Calculated properties

Pb4Zn2S3Te3 in P3m1 (pressurized to 3 GPa) was studied in DFT-PBEsol, where its theoretical lowest direct band-gap energy E_dir equals 0.739 eV.